Ra2Sc2O5 (space group Pbam) was studied in HSE, where its theoretical bandgap equals 4.01 eV.

NiPSe (space group P213) was studied in HSE, where its theoretical bandgap equals 0.00 eV.

garnet-type Sc2Li3Na3F12 was studied in r²SCAN, where its theoretical bandgap equals 7.80 eV.

Within HSE, CsSeO3F (space group P21/c) is found to have a theoretical bandgap of 5.81 eV.

Cu2KAsS3 (space group P-1) was studied in HSE, where its theoretical bandgap equals 2.16 eV.

ZnYKBr6 (space group P-31c) was studied in r²SCAN+rVV10, where its theoretical bandgap equals 3.99 eV.

Within r²SCAN, YGa4 (space group Imma) is found to have a theoretical bandgap of 0.00 eV.

GaSF (space group P3m1) was studied in HSE, where its theoretical bandgap equals 4.56 eV.